Crystal, Symmetry, System, Theory, Calculated VBM–CBM gap [eV]
intermetallic V2Fe, P-3m1, at 5 GPa, HISS, 0.0